Computed values

| crystal | space group | system | method | near-Fermi-level density of states (DOS, window half-width ≈ 0.2 eV) [states/eV per atom] | elastic strain energy [meV/atom] | avg. in-plane stress (+ = tension) [GPa] |
|---|---|---|---|---|---|---|
| monoclinic VRh | #10 | -1% biaxial strain in the (001) plane | DFT (PBEsol) | 0.714 | 4.048 | -5.038 |